Simulation summary

Formula & Space group & Case & Functional & Mean distance from Ag to its 4 nearest neighbours [Å] \\
\hline
Ce2CuAgO2S2 & P21/m & 2 + 2 superlattice & DFT (PBEsol) & 2.658 \\